Compound; Case; Functional; Remark; Vertical CTL (-1 → -2) referenced to the VBM of a-La2O3 [eV]; E_relax after vertical transition (-1 → -2) [eV]; Vertical CTL (-2 → -1) referenced to the VBM of a-La2O3 [eV]; E_relax after vertical transition (-2 → -1) [eV]; Configuration coordinate displacement ΔQ for the -1/-2 transition [amu^½ Å]
oxygen vacancy (V_O) close to the interface between amorphous La2O3 and amorphous HfO2; 2.3 Å into the amorphous La2O3 from interface 1, at a site bonded to 4 La; HSE06 hybrid DFT; "one site in one model; the glass itself may hold the carrier; not converged with the cell's size; this method missed its lab check"; 5.00; 0.51; 3.78; 0.71; 3.7